Calculated properties

## MnPt₄ (space group C2/m)
r²SCAN results
V/N: 15 Å^3/atom

## NaPtAsSeS (space group P2₁)
rev-vdW-DF2 results
theoretical electronic band gap: 1.4 eV

## Cu₃PO₄ (space group P4̄3n)
r2SCAN+U results
density: 5.46 g/cm^3
energy relative to competing phases: 86 meV atom⁻¹

## BeInAlSiN₄ (space group Pc)
r²SCAN results
formation energy from the elements: -1.1 eV/atom

## MgB₇(010) (space group Imma)
band alignment in G0W0 (on r2SCAN's bands) results
remark: from the mean of two faces 0.5 eV apart
ionisation energy of the most stable surface (G₀W₀): 5.29 eV
G0W0 electron affinity: 3.02 eV

## FeCo₇Cu₂Te₂ (space group P3̄m1)
r²SCAN results
bulk modulus B: 56 GPa

## Pd₈Zr₃₃N₃₀ (space group I4/mmm)
r²SCAN results
formation energy from the elements: -1.7 eV/atom

## Zn₃Se₂S(100) (space group Imm2)
r2SCAN+rVV10 results
surface energy: 0.6 J m⁻²

## Ag₂HfI₂Cl₄ (space group P2/c), carriers: holes
HSE results
remark: or more
HSE06 hole effective mass along the heaviest direction: 50 m0

## ZnGa₂SnN₄(110) (space group Pmn2₁)
r²SCAN results
VBM depth below vacuum: 5.9 eV

## Rb₂Pt₂CuAg (space group Pmmn)
r²SCAN results
density: 7.31 g/cm^3
energy relative to competing phases: 307 meV atom⁻¹
cohesive energy: 3.11 eV/atom

## CuTaF₆ (space group R3̄)
r²SCAN results
density: 5.32 g/cm^3
energy relative to competing phases: 55 meV atom⁻¹
cohesive energy: 5.05 eV/atom